DFT results

1. TmTl3 (space group Pm-3m, no. 221): PBEsol, fully quasi-harmonic mean linear thermal expansion coefficient at 300 K (full QHA, PBEsol) 25.5 ×10⁻⁶ K⁻¹
2. Ba4Sb3 (space group I-43d, no. 220): DFT-PBEsol mean linear thermal expansion coefficient at 300 K (full QHA, PBEsol) 19.1 ×10⁻⁶ K⁻¹, PBEsol thermal expansion mode cancellation ratio −α_neg/α_pos at 300 K 0.0 %
3. Tm4IrHg2Cd (space group P4/mmm, no. 123): DFT-PBEsol mean linear thermal expansion coefficient at 300 K (full QHA, PBEsol) 15.4 ×10⁻⁶ K⁻¹, fraction of the positive contribution to thermal expansion canceled by modes with negative Grüneisen parameters at 300 K (PBEsol) 0.0 %
4. La3Tl4Ge (space group I4/mcm, no. 140): DFT-PBEsol mean linear thermal expansion coefficient at 300 K (full QHA, PBEsol) 17.0 ×10⁻⁶ K⁻¹, PBEsol thermal expansion mode cancellation ratio −α_neg/α_pos at 300 K 0.0 %, mismatch in average coefficient of linear thermal expansion (CLTE) at 300 K against a reference of 21 × 10⁻⁶/K (PBEsol) 5.6 ×10⁻⁶ K⁻¹